At the GAM level, Cu<sub>2</sub>Sr<sub>2</sub>SiGe<sub>3</sub> (Pm) (remark: doubtful: it includes the strain energy of another functional's geometry) shows an E<sub>mix</sub> (ref. SrCuSi<sub>2</sub> and SrCuGe<sub>2</sub>, both Cmcm) of 5.062 meV per atom.
At the BLYP level, Sr4Cu4Si3Ge5 (Cm) (remark: doubtful: it includes the strain energy of another functional's geometry) shows an E<sub>mix</sub> (ref. SrCuSi<sub>2</sub> and SrCuGe<sub>2</sub>, both Cmcm) of 3.283 meV per atom.